First-principles data

[r2SCAN+rVV10] LiBaLuSe₃ (Cmcm, No. 63): V/N = 25.3 Å³/atom